Calculations on an ordered monolayer of C6H6O (R-OH → RO* + ½ H2, R = phenyl) on clean Al(111) (packing density 3.63 molecules/nm², 1 per supercell) with BEEF-vdW on rev-vdW-DF2 geometries (remark: not checked against measurements) yield a work function of the uncoated surface of 4.29 eV.
With LAK on r2SCAN geometries, we obtain for an O atom (bonded to 1 In and 2 Ga; 2.91 Å from the defect) at an O vacancy (charge 0; the missing O was bonded to 2 In and 1 Ga; nearest metals Ga at 1.4 Å, In at 2.1 Å, In at 2.5 Å, Ga at 2.9 Å and Ga at 3.3 Å) in non-crystalline In-Ga oxide of metal composition In:Ga = 1:2 (remark: such values missed their lab check; a learned potential made the glass) a quadrupole coupling C_Q of ¹⁷O of 4.16 MHz.
With harmonic transition-state theory on optB88-vdW//rev-vdW-DF2, we obtain for Ir(CH2CHCH2)2* + O* -> Ir(CH2CHCH2)(CH2CCH2)* + OH* on Ir (111) (remark: the same calculation in rev-vdW-DF2 missed its lab check on barriers) a log10 of the forward rate constant in s⁻¹ (200 °C, per site at unit coverages) of 1.3, a log10 of the forward rate constant in s⁻¹ (300 °C, per site at unit coverages) of 3.3, a log10 of the forward rate constant in s⁻¹ (400 °C, per site at unit coverages) of 4.8 and a log10 of the backward rate constant in s⁻¹ (300 °C, per site at unit coverages) of 3.3.
Calculations on the Σ35 (513)[11-2] symmetric tilt grain boundary in fcc Cu (boundary-normal tension at 0 K under lateral constraint, 40-site bicrystal cell (narrowest 4.4 Å across), GB-to-GB distance 12 Å) with RPBE (remark: not checked against measurements; the boundary rearranged before its highest stress) yield a change in the ideal tensile strength from the perfect crystal's (that being pulled the same way in its smallest cell) of -17.4 %.